{"compound": "Co₂GaGe", "space_group": "Fm3̄m, No. 225", "method": "r2SCAN", "d ln M/d ln V": 1.14, "B [GPa]": 182}
{"compound": "TaMnNiPt", "space_group": "Pmmm, No. 47", "method": "r2SCAN", "d ln M/d ln V": 1.52, "B [GPa]": 211}